{"formula": "La2YO3", "sg": "P-3m1", "xc": "r2SCAN", "modulus of rigidity [GPa]": 71.6, "modulus of elasticity in tension [GPa]": 182, "lateral contraction ratio ν": 0.27, "ρ [g/cm3]": 7.19, "bulk modulus B [GPa]": 135, "A^U": 0.77}
{"formula": "TiTaGe", "sg": "P-62m", "xc": "r2SCAN", "modulus of rigidity [GPa]": 88.8, "modulus of elasticity in tension [GPa]": 229, "lateral contraction ratio ν": 0.29, "ρ [g/cm3]": 10.3, "bulk modulus B [GPa]": 180, "A^U": 0.22}
{"formula": "Er5Sb3", "sg": "P6_3/mcm", "xc": "r²SCAN+rVV10", "modulus of rigidity [GPa]": 43.4, "modulus of elasticity in tension [GPa]": 110, "lateral contraction ratio ν": 0.26, "ρ [g/cm3]": 9.58, "bulk modulus B [GPa]": 76.8, "A^U": 0.12}
{"formula": "CrCoAl12", "sg": "Amm2", "xc": "r2SCAN", "modulus of rigidity [GPa]": 67.4, "modulus of elasticity in tension [GPa]": 167, "lateral contraction ratio ν": 0.24, "ρ [g/cm3]": 3.44, "bulk modulus B [GPa]": 108, "A^U": 0.29}